First-principles data

compound, symmetry, system, functional, remark, ³¹P Fermi contact hyperfine constant [MHz], ³¹P anisotropic hyperfine coupling constant b (A∥ = a + 2b) [MHz]
zinc-blende InP, F-43m, "Ge on P's site, charge 0, spin 1/2, about C1 symmetry, nucleus: P with 4 In at 2.56 to 2.59 Å, 4.11 Å from the atom with the most spin", r²SCAN on HSE06 geometries, sensitive to the k-mesh; the isotropic part lacks core polarization, 49.2, 25.0
zinc blende GaP, "F4̄3m, cubic", "osmium dopant on a gallium site, charge 0, spin 1/2, about C3v symmetry, nucleus: P with 1 Os at 2.30 Å and 3 Ga at 2.37 Å, 2.3 Å from the atom with the most spin", r²SCAN on HSE06 geometries, the isotropic part lacks core polarization, 108, 29.8
HfSiO4, I41/amd, "F on O's site next to P on Si's site, charge +1, spin 1/2, about Cs symmetry, nucleus: P with 3 O at 1.54 Å, part of the defect and with the most spin", DFT-HSE06, this charge is never the stable one; the isotropic part lacks core polarization, 2443, 174